Simulation summary

PET-OMat-S (machine-learned potential) gives RuNi3GeSi3 in Pm, No. 6 a bulk modulus B of 172 GPa. GGA-PBE gives SbGa2N2As in I-4m2, No. 119 a formation enthalpy of 0.27 eV/atom. r²SCAN gives TaVSe5 in I4mm a formation enthalpy of -0.29 eV/atom. PET-OMat-S (machine-learned potential) predicts that RuIrNi2Al5 in Pmm2 (remark: without LO-TO splitting) has a highest-frequency Γ mode without LO–TO splitting of 393 cm^-1. GGA-PBEsol predicts that BeZn3Te4 in P3m1, No. 156 (+5.4% shear deformation between [1-100] and [0001]) (remark: without LO-TO splitting) has a highest-frequency Γ mode without LO–TO splitting of 460 cm^-1. GGA-PBEsol gives Y2O2Se in P-3m1 a mh* (harmonic average over directions) of 0.617 m_0. PET-OMAD-S (machine-learned potential) predicts that Cd2Zn2S3Se in P3m1, No. 156 (biaxial ε∥ = -1.5%, (0001) plane) has a strain energy per atom of 3.593 meV/atom and a direction-averaged in-plane stress σip (positive for tension) of -1.709 GPa. PET-MAD-S 1.6+D3(BJ) (machine-learned potential) predicts that Cd2Be2S3Se in Pmm2 has a bulk modulus B of 74 GPa.